DFT results

We ran r2SCAN on HSE06 geometries on Zn-site Sb in wurtzite ZnO (charge +2, spin 1/2, about C3v symmetry, nucleus: Zn with 4 O at 1.93 to 2.11 Å, 3.31 Å from the atom with the most spin, mean of 3 alike) (remark: this charge is never the stable one) and found that its ⁶⁷Zn electric quadrupole coupling e²qQ/h is 25.6 MHz and its site spin magnetisation (Voronoi-cell integration) is 0.003 electrons.